DFT results

[HSE03] SnSe, atomically thin sheet, isotropic in-plane strain of -1% (remark: doubtful: the k-points may have missed a band edge, or a crossing of bands): conduction band minimum below the vacuum level = 3.19 eV
[r2SCAN] ZnSn₃O₄, atomically thin sheet (remark: doubtful): conduction band minimum below the vacuum level = 2.69 eV